Bi2AuCs5 (R-3m, No. 166) by r²SCAN+rVV10 → EFG Vzz (Bi) 31.2 ×10²¹ V/m², EFG asymmetry parameter η at the Bi site 0.00, absolute value of the nuclear quadrupole coupling constant of bismuth 318 MHz, highest-frequency Bi NQR line 53.0 MHz